First-principles data

A free-standing 1.13 nm thick (112) film of NbAs (I41md) (10 atomic layers, unlike faces with the top one Nb-terminated, with 3.2 O atoms/nm² adsorbed in an ordered layer on the top face) was studied in r2SCAN meta-GGA (remark: not checked against measurements; magnetic here, unlike the bulk, perhaps spuriously), where its adsorption energy per O atom relative to ½ O2 (negative = bound, no ZPE) equals -4.27 eV.
Within PBEsol on rescaled r2SCAN geometries, a free-standing 1.24 nm thick (010) film of TiSi2 (Fddd) (with a the shortest axis and c the longest, 18 atomic layers, both faces Si-terminated and cut 0.72 Å above the next Ti layer, with 4.9 O atoms/nm² adsorbed in an ordered layer on the top face) (remark: not checked against measurements) is found to have an adsorption energy per O atom relative to ½ O2 (negative = bound, no ZPE) of -4.05 eV.